r²SCAN run on trigonal Sr2In6Sn (P-3m1) finished: bulk modulus B_0 = 41 GPa
HSEsol run on trigonal AgAuNiSn (P3m1), under an applied pressure of 10 GPa finished: volume per atom = 15.7 Å3/atom
r2SCAN-L run on delafossite ScCuO2 (R-3m), +3% (0001) biaxial strain finished: m_e* = 0.76 m_0
GGA-PBEsol run on tetragonal NdPt2SiGe (I4mm) finished: volume per atom = 17.9 Å3/atom
vdW-DF-cx run on In2Ga3P4As (Cm), at 2 GPa finished: hole effective mass m_h* harmonically averaged over directions = 0.172 m_0
MACE-MPA-0 (machine-learned potential) run on MgY2GaO (P4/mmm) finished: formation energy from the elements = -1.45 eV/atom
GGA-PBEsol run on orthorhombic BaCd2Al (Cmcm), at the lattice parameters of BaZn2Al finished: average nearest-neighbor distance = 2.806 angstrom, average of the 4 shortest interatomic distances from the Cd site = 2.712 angstrom
r2SCAN-L run on hexagonal Sc2BiSb (P-6m2) (remark: doubtful: it includes the strain energy of another functional's geometry) finished: relative energy taking the P3m1 atomic ordering with 25% unlike-species pairs as zero = 0.097 meV atom⁻¹
r2SCAN+rVV10 run on rhombohedral TiBiO3 (R-3c) (remark: doubtful: it includes the strain energy of another functional's geometry) finished: formation energy from the elements = -2.29 eV/atom
LDA run on cubic AlYZn2 (Fm-3m) finished: volume per atom = 16.9 Å3/atom
r²SCAN run on MnCrP2 (P63/mmc) (remark: doubtful) finished: formation energy from the elements = -0.44 eV/atom
BEEF-vdW run on Ni4CuAgIn6 (P2/m) finished: density of states N(E) averaged over approximately E_F ± 0.4 eV = 0.493 states/eV per atom
LDA run on tetragonal Cu4Si (I4/m) finished: density of states N(E) averaged over approximately E_F ± 0.2 eV = 0.253 states/eV per atom
r²SCAN run on LaZr2Pb (Cmcm), on the lattice of LaZr2Sn finished: density of states N(E) averaged over approximately E_F ± 0.2 eV = 0.867 states/eV per atom, shear modulus (VRH average) = 30.80 GPa, polycrystalline Young's modulus (Hill) = 80.69 GPa, Poisson's ratio (Voigt–Reuss–Hill average) = 0.310, aggregate compressional wave velocity V_P = 3.784 km s⁻¹, shear sound speed (polycrystalline) = 1.987 km s⁻¹
BEEF-vdW run on trigonal GaBr2 (P-3m1) finished: volume per atom = 30.8 Å3/atom
rev-vdW-DF2 run on trigonal VZrS2Se2 (P-3m1), under an applied pressure of 1 GPa finished: total magnetic moment per atom = 0.16 μ_B/atom
HSE run on monoclinic BaTiS4 (C2/c), -2% (100) biaxial strain finished: calculated direct gap E_g,dir = 2.485 eV
PET-OMat-S (machine-learned potential) run on tetragonal Y2PdMn3Sn4 (P-4m2) finished: volume per atom = 22.0 Å3/atom
GGA-PBEsol run on orthorhombic MoPd2 (Cmcm) finished: formation energy from the elements = -0.14 eV/atom
GGA-PBEsol run on orthorhombic SnSi2O6 (C222), under an applied pressure of 5 GPa finished: m_e* = 0.63 m_0
GGA-PBEsol run on monoclinic Sr2ZrIrO6 (C2/m) finished: formation energy from the elements = -2.56 eV/atom
PET-OMAD-S (machine-learned potential) run on monoclinic MoNbAs3 (C2/m) finished: formation energy from the elements = -0.36 eV/atom
r²SCAN run on orthorhombic Au2Pd2SnBi (Cmcm) finished: formation energy from the elements = -0.20 eV/atom
HISS run on CaPdPO6 (P312) (remark: doubtful: the average over energy may be far from the value at the Fermi level itself, and can even change the other way) finished: density of states N(E) averaged over approximately E_F ± 0.2 eV = 0.459 states/eV per atom